First-principles data

Within r2SCAN, YbCdTiSbO<sub>7</sub> (#74) is found to have a ⟨q<sub>Bader</sub>⟩(Yb) of 2.20 e, a ⟨q<sub>Bader</sub>⟩(Cd) of 1.37 e, a ⟨q<sub>Bader</sub>⟩(Ti) of 2.40 e, a ⟨q<sub>Bader</sub>⟩(Sb) of 3.11 e and a ⟨q<sub>Bader</sub>⟩(O) of -1.30 e.
NiGa<sub>2</sub>CrO<sub>6</sub> (#15) was studied in r2SCAN+U, where its ⟨q<sub>Bader</sub>⟩(Ni) equals 1.37 e, its ⟨q<sub>Bader</sub>⟩(Ga) equals 1.94 e, its ⟨q<sub>Bader</sub>⟩(Cr) equals 2.10 e and its ⟨q<sub>Bader</sub>⟩(O) equals -1.22 e.
Within r2SCAN, Zn2As2O7 (C2/c) is found to have a ⟨q<sub>Bader</sub>⟩(Zn) of 1.44 e, a ⟨q<sub>Bader</sub>⟩(As) of 2.87 e and a ⟨q<sub>Bader</sub>⟩(O) of -1.23 e.
Within r2SCAN, PtCrTiO<sub>6</sub> (#102) is found to have a ⟨q<sub>Bader</sub>⟩(Pt) of 1.76 e, a ⟨q<sub>Bader</sub>⟩(Cr) of 2.07 e, a ⟨q<sub>Bader</sub>⟩(Ti) of 2.37 e and a ⟨q<sub>Bader</sub>⟩(O) of -1.03 e.